Calculated properties

[rigid-ion Morse (force field)] BaCaO6Zr2 (I-42m): lowest optical phonon at the zone centre (negative if imaginary) = -75.65 cm⁻¹